DFT results

2H-MoSe$_{2}$:S (P63/mmc, [S] = 6.7×10²⁰ cm⁻³, 2.08% of Se sites), periodically doped layered bulk, dopants neutral, r2SCAN+rVV10 cell kept as before doping by r2SCAN+rVV10 (remark: not checked against measurements) → ⟨Δa/a⟩ expected on full cell relaxation -0.079 %, lattice strain Δc/c₀ at zero stress -0.057 %, basal-plane strain upon cell relaxation -0.090 %, lattice strain Δa/a$_{0}$ normalised by the number of dopant atoms per unit volume -1.17 Å3, calculated E$_{g}$(strained) − E$_{g}$(unstrained) for the dopant-induced lattice strain alone -0.001 eV
O interstitial at the Σ27 boundary joining (1 -4 1) and (-11 -4 5) planes of two bcc W grains, asymmetric, misorientation 35.4°, number 80 of 88 candidate sites, most stable first, ranked by a machine-learned force field, solute areal density 0.78 nm⁻² by LAK + Landauer transport (remark: the same calculation in r2SCAN missed its lab check on pure metals' clean boundaries; it moved off that site as it relaxed) → added area-specific resistance vs. the undoped boundary 0.241 fΩ m², ASR (area-specific resistance) 1.90 fΩ m², average electron reflection coefficient, incident from the (1 -4 1) grain 59.5 %, average electron reflection coefficient, incident from the (-11 -4 5) grain 57.9 %, conductance per area from the Landauer formula 0.3095 ×10¹⁵ S/m²
Mo atom inserted into amorphous Ga$_{2}$O$_{3}$, charge state q = +3, electron chemical potential at midgap, average over the cells' most stable sites by PBEsol on r2SCAN geometries (remark: not checked against measurements; a learned potential made the glass; an electronic state is unsure; charge or spin leaves the guest in some cells; this method may prefer other sites) → solution energy relative to bulk Mo -2.68 eV, insertion energy relative to an isolated Mo atom -9.80 eV
amorphous 2:1:3 indium-gallium-zinc oxide, O atom (neighbours Ga at 1.85 Å (which has 4 O), Zn at 2.06 Å (3 O), In at 2.12 Å (5 O), Zn at 2.16 Å (4 O); 2.47 Å from the defect) at an O vacancy (charge 0; the missing O was bonded to 1 Ga and 2 Zn; nearest metals Ga at 1.4 Å, Zn at 1.5 Å, Zn at 2.1 Å, Zn at 3.1 Å and In at 3.5 Å) by LAK with a full core hole on r2SCAN geometries (remark: such values missed their lab check; a learned potential made the glass) → O K-edge onset energy relative to that of the same atom in the defect-free cell 0.12 eV, O K-edge NEXAFS centroid shift referenced to the same atom without the defect -0.06 eV
near-interface Zn_Hf in an a-HfO$_{2}$/a-InGaZn$_{4}$O$_{7}$ stack, 5.9 Å from interface 1 in a-HfO$_{2}$, coordinated by 6 O by HSE06 (remark: one site in one model; this method missed its lab check) → one third of the trace of the 17O hyperfine tensor A, atom with the most spin, charge state -1 -64.3 MHz
gaseous Co(CO)2(NO)(thf), name: dicarbonyl(nitrosyl)(tetrahydrofuran)cobalt by ωB97X-D3(BJ) → center-to-ligand Co-C separation 1.838 angstrom, Co–N separation 1.717 angstrom, center-to-ligand Co-O separation 2.134 angstrom, angle between two Co–C bonds 104 degrees, smallest carbon–cobalt–nitrogen angle 119 degrees, ∠(C–Co–N)_max 120 degrees
bare Co(0001) substrate, ordered monolayer of the alcohol C18H38O (R-OH → RO* + ½ H2, R = octadecyl), coverage 3.81 molecules nm⁻², 1 per surface cell by rev-vdW-DF2 (remark: this kind of calculation missed its lab check; such tilts were far too large) → θ$_{tilt}$ of the chains (vs surface normal) 47 degrees
CH$_{2}$CHCCH(a) → CHCHCCH(a) + H(a) on the Ir(100) facet by harmonic transition-state theory on RPBE//rev-vdW-DF2 → log10 of the rate constant of the forward reaction in s⁻¹ at 200 °C 10.1, log10 of the rate constant of the forward reaction in s⁻¹ at 300 °C 10.7, log10 of the rate constant of the forward reaction in s⁻¹ at 400 °C 11.0, log10 k$_{b}$ (s⁻¹ per site, unit coverages) at 300 °C 7.8, log10 of the probability of reaction per surface impingement from the gas at 300 °C 0.0